With r2SCAN, we obtain for Ag substituting for Hf in Hf2Si (I4/mcm) (1 in 16) a substitution energy of 2.7 eV. With r2SCAN, we obtain for the point defect Ca_Ba (11-fold site) in InSrBa2 (#1) (1 of 16 replaced) a substitution energy of 0.0 eV. Calculations on the point defect In_Al in AlGa4Fe (#140) (1 of 4 replaced) with PET-OMat-S (machine-learned potential) yield a substitution energy of 0.9 eV. Calculations on the point defect Mg_Zn in ZnCo3C (#166) (1 of 7 replaced) with MACE-MPA-0 (machine-learned potential) yield a substitution energy of -0.3 eV. With r2SCAN, we obtain for Pd substituting for Ru (14-fold site) in Ru3AuAl4 (Pmmm) (1 in 12) a substitution energy of 0.0 eV. Calculations on the point defect P_Se (6-fold site) in Ge2Se3 (#166) (1 of 21 replaced) with PET-OMat-S (machine-learned potential) (remark: doubtful: it includes the strain energy of another functional's geometry) yield a substitution energy of 0.5 eV. With PBEsol, we obtain for the point defect Co_Ni (site 1 of 3) in Ni5Cr3 (#65) (1 of 20 replaced) (remark: doubtful) a substitution energy of 0.0 eV. With r2SCAN+SOC, we obtain for Bi substituting for S (site 1 of 3) in WSn3S5Se3 (Cm) (1 in 10) (remark: doubtful: it includes the strain energy of another functional's geometry) a substitution energy of 1.0 eV.